First-principles data

AgTiF6 [P-1], neutral interstitial oxygen (O(i)), 32-atom cell, from the pure elements by WC (remark: doubtful: it includes the strain energy of another functional's geometry) => formation energy 1.91 eV